Calculated properties

[HSE06 on r2SCAN geometries] amorphous InGaZnO4, Ga atom (bonded to 5 O; 3.37 Å from the defect) at interstitial H (charge -1; as a hydroxyl; nearest metals Zn at 2.4 Å, Ga at 2.7 Å, In at 2.8 Å, In at 2.9 Å and Zn at 3.3 Å) (remark: such values missed their lab check; a learned potential made the glass; metals trap two of the electrons, and in HSE06 such forms are almost never as stable as charge +1; includes a lasting rearrangement of the glass): ⁷¹Ga QCC (C_Q) = 14.3 MHz
[optB88-vdW//r2SCAN+rVV10] bare ruthenium(0001), reaction BuNH2 → C4H10N* + H* (by C-H scission; BuNH2 = butylamine), 1.01 nm² cell (remark: r2SCAN+rVV10 missed its lab check on barriers): activation barrier relative to the adsorbed state = 0.72 eV, E_TS relative to the separated reactants = -0.93 eV